Simulation summary

At the r2SCAN with HSE06's shift level, amorphous Ta55Zr22Al15Si8 oxide (remark: a learned potential made the glass) shows a calculated Tauc band gap of 4.82 eV and a refractive index at 633 nm of 2.016. At the r2SCAN+rVV10 level, non-crystalline 73.4SnO2-14.6Al2O3-12In2O3 (mol%) (remark: a learned potential made the glass) shows a mass per unit volume of 6.087 g/cm³, a Young's modulus E of 138 GPa, a mean cationic coordination number ⟨CN⟩ of 5.61, an average bond length of 2.039 Å and an energy of formation ΔE_f of -2.06 eV/atom. At the DFT-r2SCAN level, non-crystalline 20.5La2O3-15.7TiO2-63.9TeO2 (mol%) (remark: a learned potential made the glass) shows a DC dielectric constant of 18.6. According to r2SCAN with HSE06's shift, non-crystalline Hf0.91La0.09O1.019N0.624 (remark: a learned potential made the glass) has a calculated Tauc band gap of 3.61 eV and a refractive index at 633 nm of 2.386.